{"formula": "HfCoAs", "sg": "Pnma, orthorhombic", "case": "(001) facet, 10.7 Å thick film", "xc": "DFT-PBEsol", "E_vac − EF [eV]": 3.90}
{"formula": "HfNb₂Se₆", "sg": "C2/m, monoclinic", "case": "nanosheet, 2-layer stack", "xc": "HISS", "E_vac − EF [eV]": 5.49}